Rh-Cu-Al compound RhCu2Al3 (space group #123), point defect Pb_{Al} (next to 6 Al, 4 Cu and 4 Rh), on 1 of 12 sublattice sites by r2SCAN meta-GGA -> substitution energy 3.05 eV
ordered GaSe0.625S0.375 (space group #156), point defect Sn_{Ga} (site 2 of 8), on 1 of 24 sublattice sites by r2SCAN+rVV10 (remark: doubtful: it includes the strain energy of another functional's geometry) -> substitution energy 1.82 eV
SrBi2O4 (strontium bismuth oxide) (space group #12), point defect Se_{O} (site 2 of 4), on 1 of 16 sublattice sites by GGA-PBEsol (remark: doubtful: it includes the strain energy of another functional's geometry) -> substitution energy 1.94 eV
GeSi5 (space group #187), point defect As_{Si} (site 2 of 5), on 1 of 40 sublattice sites by WC (remark: doubtful: it includes the strain energy of another functional's geometry) -> substitution energy 0.32 eV
Mg-Y-Au compound MgYAu2 (space group #194), point defect Ag_{Mg}, on 1 of 8 sublattice sites by GGA-PBEsol -> substitution energy 0.72 eV
Ga6Al2As7Sb (space group #25), point defect N_{As} (site 3 of 4), on 1 of 14 sublattice sites by r2SCAN+rVV10+SOC (remark: doubtful: it includes the strain energy of another functional's geometry) -> substitution energy 0.79 eV
Yb2CdS4 (ytterbium cadmium sulfide) (space group #141), point defect Ag_{Cd}, on 1 of 4 sublattice sites by MACE-MPA-0 (machine-learned potential) -> substitution energy 1.51 eV
Zn-Sn compound ZnSn2 (space group #225), point defect Li_{Zn}, on 1 of 8 sublattice sites by DFT-LDA (remark: doubtful) -> substitution energy -0.85 eV
Hf5CuSb3 (space group P63/mcm), Si substituting for Sb, 1 in 12 by BEEF-vdW (remark: doubtful: it includes the strain energy of another functional's geometry) -> substitution energy -0.40 eV
stannite Cu2CdSnS4 (space group #121), point defect Pd_{Cu}, on 1 of 8 sublattice sites by r2SCAN meta-GGA -> substitution energy 1.02 eV
Hf3Te2 (hafnium telluride) (space group #139), point defect Fe_{Hf} (13-fold site), on 1 of 15 sublattice sites by r2SCAN+rVV10 (remark: doubtful) -> substitution energy 1.84 eV
FeSb4 (space group C2), Pt substituting for Fe, 1 in 6 by r2SCAN+rVV10 -> substitution energy -1.02 eV
TeO3 (space group #167), point defect Ir_{Te}, on 1 of 8 sublattice sites by HSE06 hybrid DFT -> substitution energy 2.93 eV
CV2 (space group #164), point defect Ag_{V}, on 1 of 18 sublattice sites by PET-MAD-S 1.6 (machine-learned potential) -> substitution energy 3.82 eV
InGaSSe (space group C2/m), P substituting for S, 1 in 6 by r2SCAN+D3(BJ) -> substitution energy 2.16 eV
Hf3Si2 (hafnium silicide) (space group #127), point defect Na_{Hf} (6-fold site), on 1 of 18 sublattice sites by vdW-DF-cx (remark: doubtful: it includes the strain energy of another functional's geometry) -> substitution energy 3.31 eV